## A15 Nb3Au
r2SCAN+rVV10 results
average DOS within approximately ±0.4 eV of the Fermi level: 1.130 states/eV per atom

## Ga2 Nb1 Ta1 (No. 6)
DFT-LDA results
average DOS within approximately ±0.4 eV of the Fermi level: 0.279 states/eV per atom
E_mix (ref. NbGa and TaGa, both Cmcm): -2.116 meV/atom

## Ag4 Mg1 P2 (No. 136)
DFT (r2SCAN) results
average DOS within approximately ±0.4 eV of the Fermi level: 0.105 states/eV per atom

## Bi2 S3 Sb1 Sc6 (No. 12), +1.6% strain applied along the [010] axis
DFT (r2SCAN) results
average DOS within approximately ±0.4 eV of the Fermi level: 0.478 states/eV per atom
elastic strain energy: 1.846 meV/atom
uniaxial normal stress (compression negative): 1.671 GPa

## Co7 Ni1 Ti4 (No. 10), at 5 GPa
hybrid DFT (HSE06) results
average DOS within approximately ±0.4 eV of the Fermi level: 0.866 states/eV per atom

## LaFe2C2 (Fmmm)
DFT (PBEsol) results
average DOS within approximately ±0.4 eV of the Fermi level: 0.721 states/eV per atom

## Al3 As1 In3 N5 (No. 156)
DFT (PBEsol) results
average DOS within approximately ±0.4 eV of the Fermi level: 0.157 states/eV per atom

## C2 Mo1 W1 (No. 174)
HSE03 results
average DOS within approximately ±0.4 eV of the Fermi level: 0.175 states/eV per atom

## Cd1 Cl1 Tl1 (No. 129)
vdW-DF3-opt1 results
average DOS within approximately ±0.4 eV of the Fermi level: 0.113 states/eV per atom

## Cu1 Mn1 (No. 123)
r2SCAN+SOC results
average DOS within approximately ±0.4 eV of the Fermi level: 0.413 states/eV per atom
largest single-site spin moment (m_max): 3.855 Bohr magnetons
largest absolute orbital contribution to an atom's magnetic moment: 0.006 Bohr magnetons

## Al6 Co3 Ni1 Ti2 (No. 107), at 6 GPa
DFT (r2SCAN) results
average DOS within approximately ±0.4 eV of the Fermi level: 0.553 states/eV per atom

## As2 In6 N3 P1 (No. 157), at 2 GPa
BLYP results
average DOS within approximately ±0.4 eV of the Fermi level: 0.142 states/eV per atom

## Ta2WN3 (P-62c)
DFT (PBEsol) results
average DOS within approximately ±0.4 eV of the Fermi level: 0.381 states/eV per atom
Hill-averaged shear modulus GH: 140.9 GPa
E_Hill: 370.6 GPa
elastic modulus C11: 483.2 GPa
elastic modulus C12: 273.2 GPa
elastic modulus C13: 216.2 GPa

## TaNb3W2Zn2 (I4mm)
DFT (r2SCAN) results
average DOS within approximately ±0.4 eV of the Fermi level: 0.490 states/eV per atom
maximum zone-centre phonon frequency ω_max of the modelled cell: 241.9 cm-1
E_mix (ref. Nb2WZn and Ta2WZn, both P4/mmm): 0.527 meV/atom

## B2 MgSc (Pm-3m)
DFT-LDA results
average DOS within approximately ±0.4 eV of the Fermi level: 1.122 states/eV per atom

## MoN (molybdenum mononitride) (No. 139), in the CrN lattice
DFT (PBEsol) results
average DOS within approximately ±0.4 eV of the Fermi level: 0.601 states/eV per atom
maximum zone-centre phonon frequency ω_max of the modelled cell: 635.7 cm-1